Q: What does r²SCAN give for H1 Li1 O2 V2 (P3̄m1, #164)?
A: The cell volume per atom is 8 Å³ per atom.

Task: estimate the r²SCAN result for F8 Mn1 Sb1 (P2₁, #4).
Answer: cell volume per atom 15 Å³ per atom